Simulation summary

amorphous InGaZnO4, O atom (bonded to 2 In, 1 Ga and 1 Zn; 3.97 Å from the defect) at interstitial H (charge -1; as H on metal; nearest metals Zn at 1.6 Å, In at 2.1 Å, Zn at 2.8 Å, In at 3.0 Å and Ga at 3.3 Å); r2SCAN meta-GGA (remark: not checked against measurements; a learned potential made the glass; usually not the lowest form at this charge; without the cell's charged background, about 0.2 eV higher per unit of positive charge; with the core hole its sign may differ); initial-state O 1s core-level binding energy shift relative to the O average in the defect-free film: 0.42 eV; O 1s binding energy shift without final-state effects, relative to the same atom in the absence of the defect: 0.13 eV
non-crystalline In–Ga–Zn oxide with [In]:[Ga]:[Zn] = 2:1:1, O atom (bonded to 2 In and 2 Zn; 2.44 Å from the defect) at interstitial H (charge -1; as a hydroxyl; nearest metals In at 2.5 Å, Zn at 2.6 Å, Ga at 2.6 Å, In at 2.6 Å and In at 3.0 Å); r2SCAN meta-GGA (remark: not checked against measurements; a learned potential made the glass; it may ionize in a larger cell; metals trap two of the electrons, and in HSE06 such forms are almost never as stable as charge +1; includes a lasting rearrangement of the glass; without the cell's charged background, about 0.2 eV higher per unit of positive charge; with the core hole its sign may differ); initial-state O 1s core-level binding energy shift relative to the O average in the defect-free film: -0.13 eV; O 1s binding energy shift without final-state effects, relative to the same atom in the absence of the defect: -0.18 eV